InBNSb (R3m, rhombohedral), neutral Sb-on-In antisite defect (Sb_In), supercell size: 28 atoms, reference: pure elements | PET-MAD-S 1.6 (machine-learned potential) | formation energy E_f: 2.2 eV